Calculated properties

## amorphous Ga-Zn oxide (Ga:Zn = 5:1), O atom (bonded to 3 Ga; 3.43 Å from the defect) at interstitial H (charge -1; as a hydroxyl; nearest metals Ga at 2.3 Å, Zn at 2.8 Å, Ga at 3.0 Å, Ga at 3.1 Å and Ga at 3.1 Å)
r²SCAN results
remark: not checked against measurements; a learned potential made the glass; metals trap two of the electrons, and in HSE06 such forms are almost never as stable as charge +1; without the cell's charged background, about 0.2 eV higher per unit of positive charge; with the core hole its sign may differ
O 1s binding energy shift in the initial-state approximation, relative to the O mean in the pristine film: -0.17 eV
initial-state ΔBE(O 1s) vs. the same atom without the defect: -0.08 eV